## La₂Se₂S (Cmc2₁)
HSE06 results
electronic permittivity: 6.87
refractive index: 2.62
birefringence: 0.097
reflectance below the gap: 0.201
electronic polarisability: 22.1 Å³ per formula unit

## Se3S2 (Cc)
r2SCAN and r2SCAN+rVV10 results
electronic permittivity: 5.32
ionic permittivity: 0.37
refractive index: 2.31
birefringence: 0.555
reflectance below the gap: 0.156
electronic polarisability: 22.9 Å³ per formula unit

## Y₃AsS₆ (Cmc2₁)
HSE06 results
electronic permittivity: 6.18
refractive index: 2.49
birefringence: 0.104
reflectance below the gap: 0.182
electronic polarisability: 36.1 Å³ per formula unit

## MnN₂F₄ (C2/m)
r2SCAN+U+rVV10 and HSE06 results
electronic permittivity: 2.30
ionic permittivity: 1.93
refractive index: 1.52
birefringence: 0.236
reflectance below the gap: 0.042
electronic polarisability: 7.09 Å³ per formula unit

## BiCu2InSe4 (I-42m)
r2SCAN and r2SCAN+rVV10 results
electronic permittivity: 10.6
ionic permittivity: 4.88
refractive index: 3.25
birefringence: 0.054
reflectance below the gap: 0.281
electronic polarisability: 37.5 Å³ per formula unit

## RbAuS₂O₈ (P1̄)
r²SCAN results
electronic permittivity: 3.11
ionic permittivity: 3.01
refractive index: 1.76
birefringence: 0.410
reflectance below the gap: 0.076
electronic polarisability: 17.5 Å³ per formula unit

## NbFe₃Sr₃Si₂O₁₄ (P321)
HSE06 results
electronic permittivity: 3.57
refractive index: 1.89
birefringence: 0.098
reflectance below the gap: 0.095
electronic polarisability: 34.0 Å³ per formula unit

## GaZn₂AgTe₄ (I4̄2m)
HSE06 results
electronic permittivity: 8.01
refractive index: 2.83
birefringence: 0.003
reflectance below the gap: 0.228
electronic polarisability: 38.9 Å³ per formula unit